Relaxed structures from a DFT study of interstitial C near the interface of nitrided SiO2 on the polar faces of 4H-SiC

They can include metastable forms and reference structures, such as a clean host or a free molecule. Learned potentials proposed many of the starting structures, and made any amorphous part.

A periodic cell (C84H3N13O62Si122, charge -1, net moment 1 μB), relaxed in HSE06:
284
Lattice="11.0972 0 0 -0.4268 11.089 0 -0.4669 -0.38 26.8402" pbc="T T T"
C 7.974 0.715 0.538
C 2.017 2.078 0.715
C 3.279 7.307 0.696
C 0.195 7.964 0.68
C 10.116 2.957 0.796
C 6.326 6.534 0.756
N 4.992 1.39 0.928
C 1.204 5.083 0.858
N 8.363 8.803 0.896
N 5.394 9.579 0.877
N 2.438 10.265 0.95
N 10.532 10.988 0.9
N 7.081 3.624 0.972
N 4.181 4.3 0.981
N 9.237 5.843 1.009
Si 9.712 1.15 1.304
Si 5.016 7.869 1.299
Si 1.982 8.566 1.339
Si 10.036 9.306 1.303
Si 7.092 10.022 1.265
Si 1.564 0.34 1.367
Si 6.667 1.917 1.352
Si 3.747 2.603 1.371
Si 0.753 3.357 1.417
Si 8.761 4.155 1.433
Si 5.83 4.793 1.444
Si 2.934 5.533 1.433
Si 8.036 7.094 1.413
Si 4.128 10.772 1.374
Si -0.172 6.27 1.469
C 9.656 1.153 3.193
C 6.692 1.871 3.235
C 4.985 7.786 3.205
C 1.984 8.511 3.231
C 10.117 9.258 3.209
C 7.118 10.045 3.186
C 1.56 0.4 3.251
C 3.698 2.605 3.258
C 0.73 3.366 3.271
C 8.814 4.109 3.292
C 5.843 4.844 3.303
C 2.871 5.58 3.295
C -0.132 6.312 3.313
C 7.968 7.075 3.28
C 4.132 10.745 3.253
Si 0.265 1.643 3.849
Si 8.828 10.507 3.843
Si 6.267 0.155 3.882
Si 3.279 0.881 3.892
Si 8.384 2.375 3.882
Si 5.412 3.104 3.898
Si 2.437 3.843 3.908
Si 10.528 4.589 3.914
Si 7.542 5.348 3.924
Si 4.571 6.076 3.912
Si 1.579 6.8 3.911
Si 9.679 7.559 3.907
Si 6.689 8.314 3.868
Si 3.702 9.017 3.87
Si 0.715 9.753 3.877
C 0.239 1.669 5.706
C 8.831 10.503 5.741
C 6.269 0.147 5.777
C 3.283 0.873 5.782
C 8.374 2.38 5.765
C 5.413 3.105 5.778
C 2.428 3.84 5.784
C 10.519 4.61 5.783
C 7.539 5.346 5.798
C 4.569 6.07 5.794
C 1.58 6.799 5.793
C 9.679 7.564 5.785
C 6.69 8.297 5.77
C 3.714 9.003 5.77
C 0.732 9.752 5.774
Si 1.521 0.44 6.302
Si 9.649 1.147 6.372
Si 6.68 1.872 6.418
Si 3.712 2.602 6.399
Si 0.698 3.379 6.382
Si 8.811 4.107 6.4
Si 5.839 4.83 6.422
Si 2.866 5.561 6.415
Si -0.14 6.335 6.412
Si 7.975 7.068 6.419
Si 4.996 7.785 6.426
Si 2.021 8.514 6.427
Si 10.118 9.284 6.406
Si 7.131 10.012 6.407
Si 4.142 10.719 6.417
C 1.25 0.707 8.077
C 9.565 1.165 8.238
C 6.648 1.867 8.305
C 3.712 2.578 8.264
C 0.668 3.467 8.25
C 8.799 4.117 8.269
C 5.84 4.815 8.306
C 2.887 5.51 8.288
C -0.141 6.37 8.285
C 7.99 7.057 8.307
C 5.019 7.754 8.317
C 2.075 8.384 8.307
C 10.144 9.294 8.286
C 7.173 9.99 8.296
C 4.251 10.667 8.3
Si 1.959 2.245 8.823
Si 10.059 2.871 8.85
Si 10.836 -0.032 8.894
Si 7.93 0.649 8.933
Si 7.114 3.588 8.933
Si 4.145 4.287 8.948
Si 1.142 5.154 8.887
Si 9.272 5.824 8.929
Si 6.292 6.531 8.948
Si 8.451 8.778 8.941
Si 4.957 1.328 8.953
Si 3.329 7.185 8.966
Si 0.329 8.067 8.964
Si 5.509 9.462 8.958
C 1.902 -0.032 9.08
Si 2.753 9.913 9.104
C 2.042 2.13 10.675
C 10.082 2.84 10.699
C 1.168 5.114 10.747
C -0.184 -0.089 10.795
C 7.98 0.633 10.829
C 7.141 3.583 10.825
C 9.286 5.8 10.827
C 6.299 6.522 10.839
C 8.45 8.767 10.833
Si 1.661 0.292 10.917
C 4.982 1.327 10.85
C 4.16 4.289 10.855
C 3.315 7.207 10.874
C 0.318 8.03 10.872
C 5.478 9.454 10.862
C 2.61 10.051 10.997
Si 0.726 3.335 11.145
Si 9.708 1.154 11.444
Si 6.693 1.859 11.446
Si 8.871 4.061 11.429
Si 8.01 7.041 11.435
Si 3.688 2.565 11.467
Si 5.872 4.802 11.475
Si 2.859 5.497 11.497
Si -0.107 6.282 11.49
Si 5.014 7.726 11.502
Si 10.148 9.294 11.48
Si 7.164 9.989 11.465
Si 2.032 8.417 11.568
Si 4.219 10.682 11.553
C 0.748 3.304 12.863
C 9.743 1.17 13.331
C 6.698 1.872 13.317
C 8.915 4.043 13.344
C 8.019 7.048 13.299
C 3.691 2.583 13.379
C 5.917 4.814 13.386
C 2.838 5.474 13.432
C -0.116 6.236 13.439
C 4.992 7.703 13.421
C 1.986 8.436 13.437
C 10.142 9.306 13.392
C 7.145 10.002 13.354
C 4.182 10.692 13.427
C 1.607 0.394 13.663
Si 0.41 1.791 13.886
Si 8.43 2.352 13.918
Si 2.218 3.71 13.886
Si -0.356 4.357 13.888
Si 7.676 5.319 13.912
Si 8.842 10.553 13.945
Si 6.291 0.15 13.978
Si 5.426 3.11 13.983
Si 4.566 5.943 14.047
Si 9.702 7.575 13.953
Si 6.725 8.254 13.968
Si 3.706 8.956 13.964
Si 3.322 0.858 14.05
Si 1.576 6.693 14.104
Si 0.749 9.759 14.1
C 0.736 3.306 15.173
H 6.738 8.246 15.449
O 7.957 5.438 15.53
O 8.427 2.204 15.562
O 3.515 8.874 15.59
O 8.604 10.748 15.585
N 6.364 0.417 15.718
O 3.709 0.973 15.67
N 5.412 3.107 15.75
O 4.57 5.669 15.691
N 9.524 7.748 15.672
N 1.636 6.729 15.887
N 0.756 9.36 15.852
Si 7.983 0.768 16.191
Si 5.117 1.472 16.303
H 0.723 3.292 16.262
Si 2.142 8.375 16.296
Si 8.995 6.296 16.422
Si 5.026 4.487 16.721
O 10.347 5.406 16.721
Si -0.596 8.728 16.713
Si 0.606 6.208 17.189
O 6.12 5.166 17.723
O 8.226 6.752 17.742
O 7.986 0.885 17.775
O 3.927 3.922 17.822
O 0.021 7.627 17.751
O 2.595 8.354 17.831
O 9.789 9.65 17.843
O 4.976 1.54 17.927
Si 6.881 6.343 18.514
O 1.151 5.614 18.627
Si 4.016 2.582 18.737
O 5.97 7.673 18.685
O 0.285 0.638 18.823
O 2.545 1.948 18.932
Si 10.021 10.453 19.213
Si 7.646 0.378 19.255
Si 2.475 8.824 19.347
O 6.047 10.339 19.288
O 2.066 10.386 19.354
Si 1.736 0.715 19.541
Si 5.545 8.844 19.716
O 9.012 -0.267 19.786
O 7.438 5.817 19.932
Si 0.68 6.363 20.022
O 3.958 8.782 19.978
O 7.419 1.712 20.137
O 10.14 6.21 20.133
O 1.444 7.814 20.102
O 4.599 2.812 20.221
O -0.37 9.812 20.567
Si 8.8 5.512 20.745
O 8.917 3.884 20.847
O 1.441 0.859 21.144
O 6.231 8.474 21.124
Si 7.912 2.701 21.326
O 1.179 5.651 21.399
Si 5.116 2.62 21.731
Si 0.216 10.691 21.816
O 6.541 3.378 21.882
O 5.421 1.081 22.153
O 8.562 6.107 22.221
O 7.618 10.424 22.165
O 8.64 1.843 22.495
Si 6.614 9.214 22.487
O 10.535 0.082 22.756
O 3.99 3.132 22.756
O 1.258 9.931 22.8
Si 8.979 0.342 22.998
Si 1.283 5.785 22.997
O 5.325 9.821 23.239
O 7.334 8.154 23.424
Si 5.284 0.242 23.527
O 1.835 4.38 23.541
Si 7.725 6.605 23.484
O 2.324 6.929 23.451
O 6.393 5.707 23.679
O -0.102 6.123 23.746
O 3.729 0.22 23.879
Si 3.185 3.672 24.034
Si 2.031 10.373 24.158
O 8.631 0.028 24.565
O 4.573 7.327 24.661
O 6.148 0.871 24.764
O 4.193 4.693 24.778
Si 5.283 5.879 24.828
O 8.633 6.551 24.8
Si 2.98 7.536 24.787
O 2.551 9.066 24.925
O 1.506 0.155 25.12
O 2.644 2.548 25.063
Si 10.116 6.063 25.102
O -0.055 2.185 25.213
O 8.269 2.374 25.345
Si 7.603 0.873 25.508
O 9.963 4.484 25.468
Si 1.42 1.672 25.682
Si 9.727 2.925 25.824
O 2.542 6.729 26.13
O -0.305 7.159 26.126
O 6.095 5.902 26.214
H 0.785 4.72 26.61

A periodic cell (C84H3N13O62Si122, charge -2), relaxed in HSE06:
284
Lattice="11.0972 0 0 -0.4268 11.089 0 -0.4669 -0.38 26.8402" pbc="T T T"
C 7.977 0.714 0.536
C 2.021 2.077 0.712
C 3.284 7.307 0.696
C 0.199 7.964 0.681
C 10.12 2.956 0.795
C 6.329 6.534 0.757
N 4.997 1.39 0.924
C 1.209 5.083 0.852
N 8.368 8.801 0.894
N 5.4 9.576 0.872
N 2.442 10.264 0.943
N 10.535 10.986 0.895
N 7.085 3.623 0.97
N 4.187 4.3 0.975
N 9.241 5.842 1.005
Si 9.716 1.148 1.307
Si 5.021 7.868 1.305
Si 1.987 8.565 1.342
Si 10.04 9.305 1.308
Si 7.096 10.019 1.27
Si 1.568 0.338 1.37
Si 6.671 1.917 1.357
Si 3.753 2.603 1.373
Si 0.758 3.359 1.417
Si 8.765 4.154 1.438
Si 5.834 4.792 1.447
Si 2.939 5.532 1.435
Si 8.04 7.093 1.416
Si 4.133 10.77 1.375
Si -0.167 6.269 1.472
C 1.565 0.4 3.246
C 9.658 1.152 3.188
C 6.698 1.869 3.236
C 4.989 7.785 3.205
C 1.989 8.509 3.227
C 10.121 9.258 3.208
C 7.123 10.044 3.186
C 4.138 10.742 3.246
C 3.704 2.605 3.253
C 0.735 3.369 3.265
C 8.819 4.106 3.293
C 5.848 4.843 3.302
C 2.876 5.578 3.292
C -0.127 6.311 3.309
C 7.972 7.073 3.279
Si 0.267 1.646 3.847
Si 8.833 10.508 3.85
Si 6.27 0.154 3.888
Si 3.285 0.88 3.891
Si 8.39 2.372 3.892
Si 5.417 3.102 3.903
Si 2.441 3.841 3.912
Si 10.533 4.588 3.919
Si 7.547 5.346 3.93
Si 4.575 6.075 3.917
Si 1.583 6.798 3.914
Si 9.683 7.558 3.911
Si 6.695 8.313 3.873
Si 3.707 9.016 3.873
Si 0.72 9.752 3.882
C 0.237 1.679 5.69
C 8.835 10.503 5.742
C 6.272 0.145 5.778
C 3.291 0.87 5.767
C 8.382 2.375 5.772
C 5.418 3.103 5.777
C 2.433 3.838 5.783
C 10.522 4.612 5.783
C 7.543 5.345 5.8
C 4.573 6.069 5.794
C 1.584 6.795 5.789
C 9.684 7.562 5.781
C 6.695 8.296 5.771
C 3.72 9.002 5.766
C 0.738 9.75 5.771
Si 1.519 0.451 6.298
Si 9.665 1.141 6.397
Si 6.686 1.869 6.426
Si 3.715 2.594 6.402
Si 0.701 3.376 6.391
Si 8.817 4.103 6.407
Si 5.843 4.827 6.426
Si 2.869 5.558 6.421
Si -0.136 6.336 6.419
Si 7.982 7.067 6.423
Si 5 7.785 6.431
Si 2.027 8.51 6.43
Si 10.122 9.286 6.41
Si 7.136 10.013 6.414
Si 4.14 10.719 6.421
C 1.252 0.758 8.025
C 9.585 1.145 8.259
C 6.651 1.862 8.31
C 3.726 2.578 8.263
C 0.668 3.481 8.253
C 8.804 4.114 8.272
C 5.843 4.814 8.308
C 2.893 5.503 8.291
C -0.135 6.38 8.289
C 7.992 7.055 8.309
C 5.025 7.752 8.318
C 2.097 8.363 8.295
C 10.131 9.28 8.273
C 7.165 9.99 8.3
C 4.232 10.665 8.3
Si 1.964 2.231 8.794
Si -0.157 -0.072 8.896
Si 7.947 0.649 8.937
Si 10.066 2.857 8.851
Si 7.117 3.584 8.933
Si 4.147 4.281 8.949
Si 1.14 5.157 8.887
Si 9.279 5.826 8.927
Si 6.295 6.531 8.947
Si 8.451 8.782 8.937
Si 4.952 1.323 8.953
Si 3.335 7.181 8.962
Si 0.341 8.096 8.956
Si 5.495 9.467 8.957
C 1.786 -0.123 9.054
Si 2.7 9.932 9.09
C 2.037 2.138 10.656
C 10.078 2.846 10.704
C 1.164 5.119 10.749
C 10.895 -0.073 10.822
Si 1.653 0.291 10.821
C 7.972 0.638 10.835
C 7.137 3.586 10.826
C 9.283 5.806 10.827
C 6.296 6.526 10.84
C 8.447 8.773 10.834
C 4.974 1.33 10.852
C 4.156 4.29 10.857
C 3.312 7.211 10.875
C 0.315 8.041 10.87
C 5.469 9.459 10.865
C 2.594 10.06 10.993
Si 0.726 3.333 11.14
Si 6.686 1.86 11.444
Si 8.869 4.066 11.425
Si 8.008 7.048 11.432
Si 9.701 1.16 11.451
Si 3.673 2.562 11.462
Si 5.867 4.804 11.471
Si 2.855 5.502 11.492
Si -0.109 6.293 11.482
Si 5.008 7.731 11.498
Si 10.148 9.312 11.48
Si 7.159 9.995 11.463
Si 4.202 10.687 11.55
Si 2.025 8.429 11.565
C 0.744 3.302 12.863
C 9.734 1.18 13.343
C 6.691 1.877 13.32
C 8.909 4.05 13.344
C 8.014 7.052 13.301
C 3.682 2.584 13.384
C 5.91 4.818 13.385
C 2.834 5.478 13.431
C -0.121 6.242 13.436
C 4.988 7.708 13.422
C 1.978 8.442 13.444
C 10.138 9.309 13.402
C 7.14 10.007 13.357
C 4.171 10.697 13.434
C 1.593 0.405 13.759
Si 0.404 1.796 13.902
Si 8.424 2.359 13.92
Si 2.211 3.714 13.884
Si -0.359 4.363 13.88
Si 7.67 5.322 13.908
Si 8.841 10.559 13.945
Si 6.284 0.153 13.976
Si 5.417 3.112 13.977
Si 4.561 5.949 14.041
Si 9.698 7.579 13.951
Si 6.72 8.259 13.966
Si 3.699 8.96 13.965
Si 3.309 0.862 14.072
Si 1.57 6.696 14.099
Si 0.742 9.768 14.117
C 0.728 3.329 15.175
H 6.734 8.249 15.448
O 7.944 5.437 15.532
O 8.419 2.214 15.569
O 3.513 8.866 15.595
O 8.605 10.75 15.591
N 6.368 0.418 15.721
O 3.72 0.981 15.69
O 4.567 5.676 15.692
N 9.523 7.738 15.678
N 5.416 3.113 15.75
N 1.629 6.718 15.89
N 0.752 9.344 15.872
Si 7.985 0.772 16.186
Si 5.13 1.479 16.305
H 0.715 3.325 16.264
Si 2.139 8.363 16.294
Si 8.988 6.289 16.419
Si 5.021 4.491 16.714
O 10.335 5.396 16.734
Si -0.599 8.713 16.72
Si 0.599 6.197 17.187
O 6.11 5.165 17.73
O 8.224 6.745 17.746
O 7.99 0.887 17.775
O 3.922 3.924 17.82
O 0.014 7.611 17.766
O 2.596 8.337 17.834
O 4.997 1.551 17.934
O 9.779 9.632 17.855
Si 6.877 6.34 18.511
O 1.147 5.603 18.63
Si 4.02 2.584 18.731
O 5.971 7.673 18.686
O 0.29 0.628 18.816
O 2.553 1.938 18.927
Si 10.02 10.449 19.211
Si 7.648 0.381 19.25
Si 2.477 8.815 19.343
O 6.052 10.338 19.292
O 2.068 10.378 19.356
Si 1.74 0.708 19.532
Si 5.546 8.844 19.715
O 9.017 -0.253 19.791
O 7.432 5.816 19.935
Si 0.676 6.36 20.017
O 3.96 8.78 19.98
O 7.413 1.713 20.136
O 10.136 6.21 20.135
O 1.446 7.809 20.106
O 4.593 2.819 20.222
O -0.373 9.81 20.569
Si 8.796 5.513 20.744
O 8.914 3.883 20.847
O 1.442 0.859 21.136
O 6.232 8.473 21.125
Si 7.908 2.7 21.324
O 1.172 5.648 21.398
Si 5.113 2.621 21.728
Si 0.217 10.693 21.812
O 6.538 3.379 21.882
O 5.421 1.082 22.149
O 8.56 6.106 22.221
O 7.625 10.418 22.165
O 8.636 1.841 22.492
Si 6.616 9.212 22.487
O 10.537 0.088 22.753
O 3.988 3.131 22.754
O 1.259 9.935 22.796
Si 8.979 0.341 22.998
Si 1.278 5.785 22.995
O 5.328 9.824 23.235
O 2.319 6.93 23.448
O 7.331 8.151 23.424
Si 5.287 0.245 23.526
O 1.833 4.381 23.537
Si 7.725 6.601 23.487
O 6.395 5.702 23.679
O -0.106 6.122 23.745
O 3.731 0.221 23.875
Si 3.182 3.672 24.033
Si 2.032 10.376 24.155
O 8.631 0.025 24.563
O 4.572 7.325 24.64
O 6.153 0.873 24.759
O 4.192 4.693 24.772
Si 5.283 5.879 24.828
O 8.634 6.55 24.8
Si 2.981 7.535 24.783
O 2.555 9.067 24.916
O 1.507 0.157 25.114
O 2.643 2.546 25.057
Si 10.117 6.061 25.106
O -0.053 2.184 25.21
O 8.274 2.371 25.34
Si 7.606 0.871 25.513
O 9.963 4.481 25.461
Si 1.421 1.672 25.686
Si 9.729 2.923 25.828
O 2.552 6.73 26.126
O -0.302 7.159 26.123
O 6.091 5.909 26.211
H 0.792 4.723 26.605

A periodic cell (C84H3N13O62Si122, charge -2), relaxed in HSE06:
284
Lattice="11.0972 0 0 -0.4268 11.089 0 -0.4669 -0.38 26.8402" pbc="T T T"
C 7.982 0.71 0.554
C 2.027 2.078 0.714
C 3.282 7.302 0.702
C 0.197 7.957 0.686
C 10.124 2.95 0.811
C 6.329 6.527 0.761
N 5.001 1.388 0.935
C 1.208 5.074 0.873
N 8.359 8.794 0.89
N 5.396 9.574 0.878
N 2.441 10.261 0.946
N 10.534 10.983 0.898
N 7.091 3.618 0.983
N 4.19 4.295 0.984
N 9.242 5.835 1.017
Si 9.723 1.143 1.328
Si 5.02 7.863 1.308
Si 1.984 8.562 1.348
Si 10.031 9.299 1.304
Si 7.092 10.013 1.277
Si 1.569 0.34 1.366
Si 6.675 1.913 1.372
Si 3.757 2.6 1.385
Si 0.76 3.348 1.44
Si 2.941 5.527 1.444
Si 8.039 7.087 1.424
Si 4.13 10.768 1.384
Si 8.77 4.148 1.454
Si 5.838 4.786 1.457
Si -0.168 6.264 1.486
C 1.567 0.407 3.234
C 9.672 1.146 3.218
C 4.989 7.779 3.205
C 1.979 8.513 3.233
C 10.104 9.252 3.195
C 7.116 10.039 3.191
C 6.703 1.864 3.251
C 3.706 2.6 3.267
C 0.74 3.351 3.295
C 8.827 4.1 3.31
C 5.853 4.836 3.312
C 2.88 5.573 3.299
C -0.125 6.303 3.325
C 7.973 7.068 3.288
C 4.132 10.743 3.255
Si 6.264 0.148 3.895
Si 3.274 0.876 3.903
Si 0.288 1.626 3.896
Si 8.399 2.365 3.906
Si 5.42 3.097 3.915
Si 2.447 3.839 3.929
Si 10.543 4.578 3.939
Si 7.553 5.34 3.94
Si 4.58 6.069 3.922
Si 1.589 6.795 3.923
Si 9.686 7.556 3.921
Si 6.692 8.307 3.88
Si 3.707 9.012 3.875
Si 0.692 9.773 3.853
Si 8.823 10.5 3.861
C 0.671 9.796 5.703
C 6.256 0.142 5.783
C 3.274 0.873 5.785
C 0.279 1.641 5.773
C 8.399 2.366 5.787
C 5.426 3.095 5.794
C 2.445 3.838 5.799
C 10.546 4.593 5.804
C 7.558 5.334 5.811
C 4.588 6.058 5.795
C 1.6 6.798 5.799
C 9.69 7.557 5.795
C 6.69 8.286 5.776
C 3.711 8.996 5.762
C 8.809 10.497 5.755
Si 1.948 8.579 6.344
Si 1.552 0.399 6.405
Si 9.676 1.124 6.402
Si 6.697 1.859 6.426
Si 3.72 2.593 6.421
Si 0.73 3.362 6.428
Si 8.836 4.097 6.418
Si 5.856 4.822 6.438
Si 2.892 5.563 6.435
Si -0.116 6.332 6.426
Si 7.987 7.061 6.433
Si 4.991 7.771 6.437
Si 10.099 9.284 6.434
Si 7.107 10.005 6.424
Si 4.118 10.717 6.422
C 1.663 8.881 8.071
C 1.525 0.489 8.268
C 9.665 1.128 8.274
C 6.697 1.852 8.307
C 3.744 2.556 8.289
C 0.736 3.403 8.301
C 8.839 4.1 8.283
C 5.877 4.796 8.321
C 2.956 5.45 8.29
C -0.104 6.338 8.282
C 8.02 7.04 8.316
C 5.077 7.714 8.309
C 10.019 9.301 8.312
C 7.069 9.993 8.31
C 4.114 10.693 8.303
Si -0.142 -0.086 8.93
Si 7.97 0.619 8.933
Si 4.991 1.321 8.939
Si 2.013 2.135 8.889
Si 10.104 2.856 8.867
Si 7.151 3.576 8.94
Si 1.211 5.163 8.913
Si 9.311 5.817 8.935
Si 8.371 8.792 8.947
Si 2.357 10.32 8.917
Si 4.183 4.244 8.956
Si 6.343 6.517 8.954
Si 0.269 8.069 8.95
Si 5.369 9.45 8.964
Si 3.538 7.015 9.131
C 2.254 8.125 9.189
C 2.041 2.088 10.748
C 10.096 2.839 10.716
C -0.123 -0.088 10.842
C 7.983 0.623 10.83
C 5.002 1.334 10.83
C 7.157 3.577 10.833
C 1.199 5.128 10.775
C 9.298 5.79 10.835
C 8.388 8.783 10.841
C 2.398 10.303 10.839
C 4.18 4.262 10.868
C 6.335 6.513 10.853
C 0.185 8.038 10.878
C 5.393 9.449 10.864
C 3.457 7.091 11.029
Si 0.742 3.356 11.148
Si 2.045 8.428 11.07
Si 9.706 1.144 11.429
Si 6.698 1.857 11.433
Si 8.879 4.062 11.432
Si 8.026 7.039 11.44
Si 4.109 10.701 11.449
Si 1.579 0.405 11.502
Si 3.712 2.558 11.462
Si 5.885 4.799 11.481
Si -0.103 6.305 11.488
Si 10.095 9.29 11.489
Si 7.098 9.989 11.453
Si 2.891 5.462 11.566
Si 5.061 7.704 11.57
C 0.74 3.323 12.876
C 9.72 1.17 13.332
C 6.681 1.873 13.307
C 8.018 7.054 13.311
C 1.979 8.458 13.33
C 7.109 10.007 13.346
C 4.128 10.694 13.345
C 3.688 2.586 13.377
C 8.909 4.045 13.354
C 5.916 4.817 13.403
C -0.118 6.243 13.448
C 10.103 9.319 13.4
C 1.58 0.41 13.492
C 2.837 5.452 13.491
C 5.015 7.713 13.479
Si 6.242 0.145 13.931
Si 0.353 1.827 13.888
Si 8.404 2.355 13.911
Si 2.21 3.708 13.912
Si -0.365 4.379 13.893
Si 7.677 5.326 13.92
Si 9.698 7.578 13.948
Si 3.662 8.953 13.899
Si 8.805 10.555 13.943
Si 3.325 0.862 13.995
Si 5.418 3.112 13.98
Si 1.586 6.747 14.049
Si 6.729 8.265 14.001
Si 0.745 9.705 14.019
Si 4.568 5.954 14.073
C 0.718 3.272 15.189
O 7.97 5.445 15.541
H 6.805 8.28 15.48
O 3.509 8.94 15.545
O 3.628 0.954 15.629
O 8.373 2.199 15.556
O 8.542 10.749 15.583
N 6.29 0.405 15.684
O 4.591 5.678 15.724
N 9.527 7.766 15.671
N 5.367 3.09 15.754
N 0.745 9.427 15.801
N 1.638 6.79 15.86
Si 7.908 0.762 16.168
Si 2.14 8.437 16.242
Si 5.043 1.452 16.275
H 0.691 3.237 16.277
Si 9.006 6.316 16.422
Si 5.028 4.48 16.731
O 10.368 5.439 16.721
Si -0.592 8.768 16.679
Si 0.623 6.264 17.163
O 6.139 5.141 17.735
O 8.232 6.758 17.748
O 0.031 7.68 17.732
O 7.908 0.882 17.754
O 3.934 3.929 17.846
O 2.574 8.449 17.791
O 9.797 9.691 17.818
O 4.891 1.502 17.9
Si 6.888 6.334 18.511
O 1.163 5.662 18.607
Si 3.997 2.577 18.739
O 5.967 7.659 18.691
O 0.272 0.668 18.833
O 2.509 1.995 18.965
Si 7.622 0.376 19.241
Si 10.014 10.472 19.199
Si 2.461 8.863 19.32
O 6.031 10.331 19.295
O 2.065 10.43 19.383
Si 1.715 0.748 19.563
Si 5.53 8.834 19.713
O 8.996 -0.261 19.758
O 7.444 5.818 19.936
Si 0.683 6.392 20.004
O 3.942 8.78 19.954
O 7.413 1.711 20.129
O 10.144 6.214 20.124
O 1.433 7.851 20.078
O 4.616 2.771 20.215
O -0.385 9.832 20.559
Si 8.81 5.509 20.74
O 8.924 3.877 20.835
O 6.199 8.47 21.132
O 1.409 0.884 21.164
Si 7.915 2.697 21.316
O 1.185 5.688 21.386
Si 5.128 2.606 21.73
Si 0.202 10.696 21.82
O 6.546 3.379 21.873
O 5.447 1.074 22.168
O 8.574 6.09 22.221
O 7.614 10.416 22.151
O 8.638 1.835 22.485
Si 6.611 9.208 22.487
O 3.997 3.12 22.745
O 10.521 0.066 22.77
O 1.254 9.937 22.793
Si 8.964 0.334 22.999
Si 1.287 5.792 22.987
O 5.339 9.819 23.264
O 7.348 8.145 23.406
Si 5.293 0.241 23.545
O 1.845 4.379 23.502
Si 7.735 6.595 23.483
O 2.326 6.932 23.453
O 6.4 5.704 23.68
O -0.096 6.111 23.748
O 3.731 0.219 23.866
Si 3.187 3.671 24.019
Si 2.032 10.376 24.153
O 8.607 0.017 24.56
O 4.577 7.325 24.651
O 6.142 0.874 24.786
O 4.194 4.694 24.759
Si 5.287 5.877 24.829
O 8.642 6.546 24.797
Si 2.985 7.536 24.79
O 2.557 9.068 24.914
O 2.639 2.552 25.047
O 1.512 0.16 25.114
Si 10.124 6.053 25.109
O -0.052 2.181 25.217
O 8.279 2.362 25.352
Si 7.602 0.867 25.529
O 9.965 4.475 25.47
Si 1.425 1.676 25.688
Si 9.732 2.918 25.842
O 2.551 6.73 26.131
O -0.299 7.148 26.129
O 6.091 5.894 26.216
H 0.783 4.702 26.625
